DFT (r2SCAN) run on Ca₂LaCu(110) slab [P4mm], 5.1-Å-thick slab finished: avg. NN distance rNN = 3.021 Å, vertical distance between the film's topmost and bottommost nuclei = 2.656 Å, shortest nearest-neighbor distance = 2.757 Å
rev-vdW-DF2 run on NbWRuCo₅ [Pmm2] finished: DOS within ~0.4 eV of EF = 0.972 states/eV per atom
hybrid DFT (HSE06) run on Ru3Co2Ni2 [Cm], (010) surface, 5.1 Å film (remark: doubtful: the run may have ended in a false, metastable or unconverged electronic or spin state) finished: net magnetization = 1.4 Bohr magnetons per atom
B3PW91 run on BaLaAgS₃ [Cmcm], Sb_{S} (5-fold site), 1/18 substitution (remark: doubtful) finished: calculated maximum gap around the Fermi energy = 0.911 eV
DFT (PBEsol) run on 1T-PtS₂ [P3̄m1], Ru_{Pt}, 1/9 substitution (remark: doubtful) finished: total spin moment ms of the cell = 0.418 μ_B, highest spin magnetic moment among all atomic sites = 0.191 μ_B
DFT (PBEsol) run on GaAl3P2Sb2 [Cm] finished: mean atomic volume = 24 Å³/atom
PET-OMat-S (machine-learned potential) run on NbFeGe(010) slab [Pnma], 9.5-Å-thick slab finished: E_surf = 2.1 J m-2
hybrid DFT (HSE06) run on In₂Ga₂BAs₅(112̄0) slab [R3m], 8.0-Å-thick slab finished: electron affinity (EA) = 3.9 eV
DFT (PBEsol) run on Rb₂KCoH₆ [Fm3̄m], V_{H}⁰, simulation box of 40 atoms finished: total spin moment ms of the cell = 1 μ_B, highest spin magnetic moment among all atomic sites = 0.478 μ_B
hybrid DFT (HSE06) run on TlAuI₆(100) slab [C2/m], 21.6-Å-thick slab finished: calculated Eg^dir = 1.863 eV
DFT (PBEsol) run on SrMgAg₅ [I4̄m2] finished: DOS within ~0.2 eV of EF = 0.395 states/eV per atom, Voigt–Reuss–Hill shear modulus = 25.60 GPa, polycrystalline Young's modulus (Hill) = 68.63 GPa, elastic modulus C11 = 104.1 GPa, elastic modulus C12 = 67.50 GPa, elastic modulus C13 = 43.09 GPa
DFT (PBEsol) run on Mg2Pd3Si [R-3m], Al substituting for Si, 1 in 4 finished: DOS within ~0.4 eV of EF = 0.280 states/eV per atom
DFT (PBEsol) run on Co₆Hf₂ZrSi₆ [C2/m], Co_{Si}⁰ (site 1 of 3), simulation box of 30 atoms finished: DOS within ~0.4 eV of EF = 0.608 states/eV per atom
rVV10 run on Fe₃GeTe₂ [P6₃/mmc], Teᵢ⁰, 36-atom cell, chemical potentials of the pure elements finished: ΔEf = 1.8 eV
r2SCAN+D3(BJ)+SOC run on Ta3Mo [P21/m] (remark: doubtful: it includes the strain energy of another functional's geometry) finished: formation energy from the elements = -0.1 eV atom⁻¹
r2SCAN+SOC run on V₂W₅(001) slab [C2/m], 13.7-Å-thick slab finished: DOS within ~0.2 eV of EF = 0.634 states/eV per atom